DFT results

[r2SCAN, for the best-conducting or the mean polarisation] Pd2TiLi (Fm-3m, #225) (remark: above a zero of ε1 at 1.54 eV that is too damped to count): lowest plasmon energy for the electric field along the most conductive direction or averaged over directions = 9.29 eV
[HSE06] MgBAsO4 (Pnma): ε_∞ = 2.91, frequency of the softest optical mode at the Brillouin-zone center = 60 cm-1, frequency of the highest optical mode at the Γ point (LO–TO splitting included) = 1456 cm-1
[r2SCAN] CaSiP2 (I-42d, #122): density ρ = 2.49 g/cc, signed distance to the hull of all other phases (positive above) = 27 meV atom⁻¹, cohesive energy per atom = 4.18 eV atom⁻¹
[r2SCAN+rVV10] Nb2Cs3Cl15 (P321, #150): volume per atom = 33.5 Å³/atom